First-principles data

Compound	System	Method	Remark	Result
amorphous indium gallium zinc oxide with an atomic ratio of In:Ga:Zn = 4:2:3	O atom (bonded to 1 In, 1 Ga and 1 Zn; 3.19 Å from the defect) at an O vacancy holding one H (charge -1; as H on metal; the missing O was bonded to 3 In; nearest metals In at 1.7 Å, In at 2.1 Å, In at 2.3 Å, Ga at 3.0 Å and Zn at 3.1 Å)	DFT (r2SCAN)	such values missed their lab check; a learned potential made the glass; it may ionize in a larger cell; metals trap two of the electrons, and in HSE06 such forms are almost never as stable as charge +1; the sign means little, as η is near 1	¹⁷O QCC (C_Q) 4.62 MHz; η (EFG) 1
amorphous InGaZnO4 cooled from the melt at 3 K/ps	O atom (neighbours Ga at 1.87 Å (which has 5 O), In at 2.10 Å (5 O), In at 2.12 Å (4 O); 2.5 Å from the defect) at an O vacancy holding two H (charge 0; as two H on metals; the missing O was bonded to 3 In and 1 Zn; nearest metals Zn at 1.9 Å, In at 2.2 Å, In at 2.2 Å, In at 2.3 Å and Ga at 3.1 Å)	HSE06 on r2SCAN geometries	such values missed their lab check; a learned potential made the glass	¹⁷O QCC (C_Q) 5.18 MHz; η (EFG) 0.32
amorphous InZnO_x (In/Zn = 1/3)	O atom (bonded to 1 In and 3 Zn; 2.58 Å from the defect) at interstitial H (charge -1; as H on metal; nearest metals Zn at 1.8 Å, Zn at 1.9 Å, In at 2.1 Å, Zn at 2.9 Å and Zn at 3.0 Å)	DFT (r2SCAN)	such values missed their lab check; a learned potential made the glass; usually not the lowest form at this charge	¹⁷O QCC (C_Q) 3.13 MHz; η (EFG) 0.33
amorphous indium gallium zinc oxide with an atomic ratio of In:Ga:Zn = 1:1:2	O atom (bonded to 3 Zn; to 4 Zn without the defect; 3.51 Å from the defect) at an O vacancy holding two H (charge 0; as two H on metals; the missing O was bonded to 3 In and 1 Zn; nearest metals In at 2.1 Å, Zn at 2.3 Å, In at 2.5 Å, In at 2.6 Å and Zn at 3.4 Å)	HSE06 on r2SCAN geometries	such values missed their lab check; a learned potential made the glass; includes a lasting rearrangement of the glass	¹⁷O QCC (C_Q) 3.73 MHz
amorphous indium gallium zinc oxide with an atomic ratio of In:Ga:Zn = 10:1:1	O atom (bonded to 3 In at 2.04 to 2.09 Å), defect-free, quenched sample 4	DFT (r2SCAN)	such values missed their lab check; a learned potential made the glass; the sign means little, as η is near 1	¹⁷O QCC (C_Q) 2.06 MHz; η (EFG) 0.95
a-Ga2O3	O atom (bonded to 3 Ga; 3.28 Å from the defect) at interstitial H (charge -1; as a hydroxyl; nearest metals Ga at 2.4 Å, Ga at 2.6 Å, Ga at 2.7 Å, Ga at 2.8 Å and Ga at 2.9 Å)	HSE06 on r2SCAN geometries	such values missed their lab check; a learned potential made the glass; metals trap two of the electrons, and in HSE06 such forms are almost never as stable as charge +1; includes a lasting rearrangement of the glass	¹⁷O QCC (C_Q) 4.67 MHz
amorphous In-Zn oxide (In:Zn = 1:5)	O atom (bonded to 4 Zn at 1.92 to 2.10 Å), defect-free, quenched sample 2	LAK on r2SCAN geometries	such values missed their lab check; a learned potential made the glass	¹⁷O QCC (C_Q) 0.94 MHz
amorphous In-Ga-Zn oxide (In:Ga:Zn = 1:4:1)	O atom (bonded to 1 In and 3 Ga at 1.92 to 2.52 Å), defect-free, quenched sample 1	DFT (r2SCAN)	such values missed their lab check; a learned potential made the glass	¹⁷O QCC (C_Q) 2.24 MHz; η (EFG) 0.60